First-principles data

formula & space group & system & method & mean nearest-neighbour distance [Å] & ⟨d⟩ from the Ge site to its 2 NNs [Å] \\
\hline
orthorhombic BaGe & Cmcm, #63 & on the lattice of BaSi & PBEsol & 2.947 & 2.557 \\